Li11P2S9Cl3 (P1, No. 1) by HSE06 under pressure (with r2SCAN+rVV10's cells and pressures) -> HSE06 volume deformation potential of the minimum direct band gap -0.46 eV
Rb2AgRhCl6 (rubidium silver rhodium chloride) (Fm-3m, No. 225) by HSE06 under pressure (with r2SCAN+rVV10's cells and pressures) -> HSE06 volume deformation potential of the minimum direct band gap -0.24 eV
Ca4LaSbTe4 (Cmcm) by HSE06 under pressure (with r2SCAN's cells and pressures) -> HSE06 volume deformation potential of the minimum direct band gap 2.83 eV
Rb2Te (rubidium telluride) (P63/mmc, No. 194) by HSE06 under pressure (with r2SCAN+rVV10's cells and pressures) -> HSE06 volume deformation potential of the minimum direct band gap -2.59 eV
RbCdBr3 (P4/mbm) by HSE06 under pressure (with r2SCAN's cells and pressures) -> HSE06 volume deformation potential of the minimum direct band gap -3.27 eV
Na3LaO3 (sodium lanthanum oxide) (Pm-3m, No. 221) by HSE06 under pressure (with r2SCAN's cells and pressures) -> HSE06 volume deformation potential of the minimum direct band gap 1.27 eV
CsCuZrSe3 (Cmcm) by HSE06 under pressure (with r2SCAN+rVV10's cells and pressures) -> HSE06 volume deformation potential of the minimum direct band gap 1.11 eV
Cs5S2Cl (P212121, No. 19) by HSE06 under pressure (with r2SCAN+rVV10's cells and pressures) -> HSE06 volume deformation potential of the minimum direct band gap -3.49 eV
Sr4SiI4 (C2/m) by HSE06 under pressure (with r2SCAN+rVV10's cells and pressures) -> HSE06 volume deformation potential of the minimum direct band gap 2.87 eV
CsLiThSe3 (cesium lithium thorium selenide) (Cmcm, No. 63) by HSE06 under pressure (with r2SCAN's cells and pressures) -> HSE06 volume deformation potential of the minimum direct band gap 1.07 eV
Rb2Ba2Te3 (I213) by HSE06 under pressure (with r2SCAN+rVV10's cells and pressures) -> HSE06 volume deformation potential of the minimum direct band gap 0.46 eV
GaBa3S4Cl (Pnma, No. 62) by HSE06 under pressure (with r2SCAN+rVV10's cells and pressures) -> HSE06 volume deformation potential of the minimum direct band gap 0.05 eV